Computed values

At the DFT-LDA level, MoGaN2 [P3m1] shows a density of electronic states g(E) within roughly 0.2 eV on either side of the Fermi level of 0.545 states/eV per atom and a mean Fermi speed of 3.214 10⁵ m/s. According to DFT (PBEsol), ScHfB4 [Immm] has a mean atomic volume of 9.8 Å³/atom. At the DFT (PBEsol) level, Nb2N [P4_2/mnm] shows a mean atomic volume of 13.4 Å³/atom. According to LDA+SOC, ordered Ge0.25Si0.75C [P-4m2] has a computed band-gap energy of 1.35 eV. At the DFT (PBEsol) level, MgLuCu2 [Fm-3m] shows a density of 8.047 g/cm³, a ⟨dNN⟩ of 2.797 Å, a unit-cell parameter a of 6.458 Å and an avg. NN distance at the Lu site (8 neighbors) of 2.797 Å. According to PET-MAD-S 1.6+D3(BJ) (machine-learned potential), YPdAs [F-43m] (in the unit cell of YPdSb) (remark: without LO-TO splitting) has an ω_max(Γ) of 154 cm⁻¹. According to DFT (PBEsol), ordered MgHf0.5Ti0.5O3 [R3] has a polycrystalline transverse sound velocity of 3.779 km/s and an elastic-constant Debye temperature TD of 567.2 K. According to rVV10, WTiSe3Te [P3m1] has a density of electronic states g(E) within roughly 0.4 eV on either side of the Fermi level of 0.437 states/eV per atom. At the DD-RSH-CAM level, ordered CdS0.6Se0.2Te0.2 [Imm2] shows a computed direct band gap of 1.724 eV. At the HSE06 hybrid DFT level, CaCuMnGe2 [I-4m2] shows a density of electronic states g(E) within roughly 0.2 eV on either side of the Fermi level of 0.210 states/eV per atom, a spin polarization near the Fermi level of 17.31 % and a largest local spin magnetic moment μ_spin of 4.196 μB. According to EAM (force field), TaPt [P4/nmm] (remark: doubtful: it relaxed to a cell whose proportions differ from the given one's by over 8%) has a wavenumber of the lowest-lying optical phonon at the Brillouin zone centre (negative if imaginary) of 91.40 cm⁻¹. At the DFT-LDA level, SnGeC [F222] shows a mean atomic volume of 18.4 Å³/atom.